Compound & Symmetry & Method & Cell volume per atom [Å³ per atom] \\
\hline
LaYRu$_2$Pb$_2$Si$_2$ & P$\bar{1}$ & PBEsol & 21 \\
AsSeBr & P21/m & PET-OMat-S+D3(BJ) (machine-learned potential) & 26 \\
Zn$_4$Al & R$\bar{3}$m & r2SCAN & 15 \\
Pb$_2$SeTe & R3m & LDA & 31 \\
Li$_4$Si$_2$Se$_5$S & Cm & r2SCAN & 23 \\
Hf3SSe2Te3 & R3 & BEEF-vdW & 30 \\
Pu$_4$SeS$_3$ & Pm$\bar{3}$m & PBEsol & 22 \\
Hf$_3$Cu$_4$SiGe & P$\bar{6}$ & r2SCAN-L & 15 \\
Th$_2$N$_2$Se & P$\bar{3}$m1 & PBEsol & 20 \\
Rb$_2$ZrCl$_2$I$_4$ & C2/m & r2SCAN & 39 \\
La3AuAl3Si2 & P-62m & PBEsol & 22 \\
RhNi$_3$Ag$_2$ & P1 & PET-OMat-S (machine-learned potential) & 14 \\